Crystal  System  Theory  Remark  Shortest Ir-Ir bond distance [Å]  Longest Ir–Ir bond length [Å]  Ir–Cl bond length to the adsorbate [Å]
bare Ir(111) surface  surface Ir atom (bonded to 9 Ir, and to Cl of the adsorbate; level with the adsorbate-free surface's top heavy atom; one of 3 alike) beside the adsorbed product of the step AlCl3 → AlCl2* + Cl*, areal coverage of 0.98 per square nanometer  r²SCAN+rVV10  the product may have lower forms  2.63  2.81  2.50